Calculated properties

1. Au$_{6}$P$_{3}$Te$_{2}$Se in Cm: PBEsol (remark: doubtful) unit-cell parameter a 7.362 Å